Calculated properties

[r2SCAN meta-GGA] rhombohedral Ba2CdO6Te in R-3: magnetic moment = 0.0 μ_B/atom